Formula  Case  Functional  Remark  ⁷¹Ga quadrupole coupling constant (C_Q) [MHz]  Quadrupolar asymmetry
a-InGaZnO$_{4}$ model prepared by cooling at 3 K/ps  Ga atom (bonded to 4 O; 2.83 Å from the defect) at interstitial H (charge -1; as H on metal; nearest metals In at 1.8 Å, Ga at 1.9 Å, Ga at 2.5 Å, Ga at 2.8 Å and In at 3.8 Å)  r2SCAN meta-GGA  such values missed their lab check; a learned potential made the glass; usually not the lowest form at this charge; includes a lasting rearrangement of the glass  15.7  0.69